Compound  Space group  Functional  Result
MgMnF4  P21/c  r2SCAN+U  mean Bader charge on magnesium atoms 1.80 e; mean Bader charge on manganese atoms 1.66 e; mean Bader charge on fluorine atoms -0.86 e
HfFeC  P-62m  DFT (r2SCAN)  mean Bader charge on hafnium atoms 1.73 e; mean Bader charge on iron atoms -0.03 e; mean Bader charge on carbon atoms -1.70 e
Eu2(CN2)Br2  C2/m  DFT (r2SCAN)  mean Bader charge on europium atoms 1.57 e; mean Bader charge on carbon atoms 1.71 e; mean Bader charge on nitrogen atoms -1.65 e; mean Bader charge on bromine atoms -0.78 e
CaAgIn  Imm2  DFT (r2SCAN)  mean Bader charge on calcium atoms 1.40 e; mean Bader charge on silver atoms -0.83 e; mean Bader charge on indium atoms -0.56 e
YAg2CuF8  P-1  r2SCAN+U  mean Bader charge on silver atoms 1.07 e; mean Bader charge on yttrium atoms 2.42 e; mean Bader charge on copper atoms 1.41 e; mean Bader charge on fluorine atoms -0.75 e
Pd2Ag  I4/mmm  DFT (r2SCAN)  mean Bader charge on palladium atoms -0.06 e; mean Bader charge on silver atoms 0.13 e
PbFeIn2O6  R3  r2SCAN+U  mean Bader charge on lead atoms 1.68 e; mean Bader charge on iron atoms 1.90 e; mean Bader charge on indium atoms 1.95 e; mean Bader charge on oxygen atoms -1.25 e
La2YRu  Pnma  DFT (r2SCAN)  mean Bader charge on lanthanum atoms 0.66 e; mean Bader charge on yttrium atoms 0.98 e; mean Bader charge on ruthenium atoms -2.29 e
Ca6PN2Br3  C2/m  DFT (r2SCAN)  mean Bader charge on calcium atoms 1.45 e; mean Bader charge on phosphorus atoms -2.01 e; mean Bader charge on nitrogen atoms -2.05 e; mean Bader charge on bromine atoms -0.86 e
MgAg14Sb  Amm2  DFT (r2SCAN)  mean Bader charge on magnesium atoms 1.57 e; mean Bader charge on silver atoms -0.09 e; mean Bader charge on antimony atoms -0.30 e
Sr2PaS4  Pbam  r2SCAN+rVV10  mean Bader charge on strontium atoms 1.54 e; mean Bader charge on protactinium atoms 2.26 e; mean Bader charge on sulfur atoms -1.33 e
CaRh2Sn2  P4/nmm  DFT (r2SCAN)  mean Bader charge on calcium atoms 1.46 e; mean Bader charge on rhodium atoms -1.00 e; mean Bader charge on tin atoms 0.27 e
Ti3Pd4P4  Pm  DFT (r2SCAN)  mean Bader charge on titanium atoms 1.53 e; mean Bader charge on palladium atoms -0.34 e; mean Bader charge on phosphorus atoms -0.80 e
Cu2Au12Zn5  C2/m  DFT (r2SCAN)  mean Bader charge on copper atoms 0.35 e; mean Bader charge on gold atoms -0.34 e; mean Bader charge on zinc atoms 0.67 e
Mg3Ru5P4  Pm  DFT (r2SCAN)  mean Bader charge on magnesium atoms 1.64 e; mean Bader charge on ruthenium atoms -0.40 e; mean Bader charge on phosphorus atoms -0.73 e
Kurrol's salt (NaPO3)  P21/c  DFT (r2SCAN)  mean Bader charge on sodium atoms 0.90 e; mean Bader charge on phosphorus atoms 3.86 e; mean Bader charge on oxygen atoms -1.59 e